First-principles data

Hf2ZrTa2FeOs6Ir3Al5 (space group P1), (123) slab, spin-restricted; DFT (r2SCAN); surface formation energy 2.79 J/m²
K2Hf(PO4)2 (space group P-3); hybrid DFT (HSE06); calculated energy gap 6.88 eV
KCuHgHfO4 (space group P2/m); hybrid DFT (HSE06); formation enthalpy -1.79 eV/atom
Cs5Th4Ir12Si8B4 (space group Cmmm); r2SCAN+rVV10; bulk modulus B0 28 GPa
BaAg2SiS4 (space group I222); DD-r2SCANH with spin-orbit coupling; lowest direct band-to-band transition energy minus band gap in DD-r2SCANH 0.29 eV
W2GaGeSi2 (space group Aem2); DFT (r2SCAN); V/N 14.3 A^3/atom
BeCdGe2As4 (space group I-4); hybrid DFT (HSE06); V/N 22.4 A^3/atom
MgIn2Se4 (space group Fd-3m); DD-r2SCANH with spin-orbit coupling; calculated energy gap 2.18 eV
Li3MoO4 (space group I-42m); r2SCAN+U; shear modulus of elasticity 70 GPa; Young's modulus of elasticity 171 GPa
Bi2BeTa2O9 (space group Cc); DFT (r2SCAN); total magnetic moment per atom 0.00 Bohr magnetons per atom
YIr2O6 (space group P-31m); hybrid DFT (HSE06); calculated energy gap 0.81 eV
Na7Li (space group P4/mmm); DFT (r2SCAN); D_calc 0.98 g/cm3; energy relative to the most stable decomposition products 11 meV atom⁻¹; cohesive energy Ec 1.13 eV/atom; total density of states (TDOS) at EF 0.46 per eV per atom
PbCdI4 (space group I4_1/a), (103) slab; r2SCAN+rVV10; ionization potential (IP) 6.34 eV
Sc4Ti2C5 (space group C2/m), isolated O impurity; DFT (r2SCAN); ΔH_sol(O on C site) -7.11 eV; solution energy of O on the C site at saturation -0.31 eV; relaxation volume of O on the C site -3.9 Å3
SrHg2In (space group Cmcm); r2SCAN+rVV10; D_calc 9.40 g/cm3; energy relative to the most stable decomposition products 50 meV atom⁻¹; cohesive energy Ec 1.96 eV/atom; total density of states (TDOS) at EF 0.48 per eV per atom
HfTiC2 (space group R-3m); DFT (PBEsol); shear modulus of elasticity 185 GPa; Young's modulus of elasticity 447 GPa